Simulation summary

Q: What does r²SCAN with HSE06 band edges give for the point defect Cl_{O} in Mg2GeO4 in Imma (on the 8i (0.22, 0.25, 0.0) site) (remark: further charges may be stable)?
A: The unpaired electron number in the q = +1 state is 0.00 and the unpaired electron number in the q = 0 state is 1.

Q: What does r²SCAN with HSE06 band edges give for the point defect N_{O} in parawollastonite (CaSiO3) (Wyckoff 4e, x = 0.27, y = 0.12, z = 0.39)?
A: The unpaired electron number in the q = +1 state is 2, the unpaired electron number in the q = 0 state is 1 and the unpaired electron number in the q = -1 state is 0.00.

Q: What does r²SCAN+rVV10 with HSE06 band edges give for the point defect Mg_{Y} in spinel Y2ZnSe4 (remark: further charges may be stable)?
A: The unpaired electron number in the q = 0 state is 1 and the unpaired electron number in the q = -1 state is 0.00.

Q: What does r²SCAN with HSE06 band edges give for the point defect Si_{N} in BeCN2 in I-42d?
A: The unpaired electron number in the q = +3 state is 0.00, the unpaired electron number in the q = +2 state is 1, the unpaired electron number in the q = +1 state is 0.00, the unpaired electron number in the q = 0 state is 1 and the unpaired electron number in the q = -1 state is 0.00.

Task: estimate the r²SCAN with HSE06 band edges result for Li vacancy in LiCuO in I4/mmm.
Answer: unpaired electron number in the q = 0 state 1 and unpaired electron number in the q = -1 state 0.00

Task: estimate the r²SCAN with HSE06 band edges result for the point defect Si_{Li} in LiSi2N3 in Cmc21.
Answer: unpaired electron number in the q = +3 state 0.00, unpaired electron number in the q = +2 state 1, unpaired electron number in the q = +1 state 0.00, unpaired electron number in the q = 0 state 1, unpaired electron number in the q = -1 state 0.00 and unpaired electron number in the q = -2 state 1

Q: What does r²SCAN with HSE06 band edges give for the point defect Sn_{In} in wolframite-type InVO4 (remark: further charges may be stable)?
A: The unpaired electron number in the q = +1 state is 0.00 and the unpaired electron number in the q = 0 state is 1.

Q: What does r²SCAN+rVV10 with HSE06 band edges give for the point defect Te_{I} in Ba3S4I2 in C2/c?
A: The unpaired electron number in the q = +1 state is 0.00, the unpaired electron number in the q = 0 state is 1 and the unpaired electron number in the q = -1 state is 0.00.